{"formula": "TiO2 in the rutile structure", "case": "P1 structure, (101) film constrained to the WO2 lattice, directions refer to the ideal rutile unit cell", "xc": "r2SCAN+rVV10", "remark": "this method missed its lab check; r2SCAN+rVV10 missed a lab check of how strain shifts anatase's soft mode; undoped rutile TiO2 comes out much too soft", "ω_soft (E ∥ a) [cm⁻¹]": 113, "polar soft-mode frequency ωSM along b [cm⁻¹]": 104, "soft-mode wavenumber along c [cm⁻¹]": 113, "soft-mode share of the a-axis lattice permittivity": 0.64, "relative weight of the soft mode in the phonon part of the permittivity (E ∥ b)": 0.15, "proportion of the ionic dielectric response along c arising from the soft phonon": 0.15}